Computed values

Q: What does r2SCAN+rVV10 give for the reaction Nb-O + HCl → Nb-Cl + H-O of one molecule with one Nb-O bond in amorphous phase of Nb<sub>2</sub>O<sub>5</sub> (before any molecule comes, for a single 1.87 Å bond picked because its product lies low, with 5 O on the attacked Nb and 2 Nb on the leaving O at 111° to the bond) (remark: a learned potential made the glass)?
A: The net Bader charge of the niobium atom under attack is 2.81 e and the Bader charge on the leaving O atom is -1.10 e.